Calculated properties

AgCd (Fd-3m) was studied in LDA, where its softest optical mode frequency at q = 0 (negative if unstable) equals 110.6 cm-1.
zinc silicon nitride (P3m1, #156) was studied in PBEsol, where its softest optical mode frequency at q = 0 (negative if unstable) equals 162.1 cm-1.
Within SevenNet-0 (machine-learned potential), rutile SnO2 (P42/mnm) is found to have a softest optical mode frequency at q = 0 (negative if unstable) of 109.4 cm-1.
Within PET-OMAD-S (machine-learned potential), BaCd2Sb2 (P-3m1, #164) (at the lattice parameters of BaCd2As2) is found to have a softest optical mode frequency at q = 0 (negative if unstable) of 50.21 cm-1.